Simulation summary

## Zn<sub>4</sub>In<sub>2</sub>AsPN<sub>8</sub> (No. 6)
DFT-HSE06 results
remark: doubtful: it includes the strain energy of another functional's geometry
ΔH<sub>mix</sub> relative to Zn<sub>2</sub>InPN<sub>4</sub> (Pmn21) and Zn<sub>2</sub>InAsN<sub>4</sub> (Pmn21): 4.594 meV per atom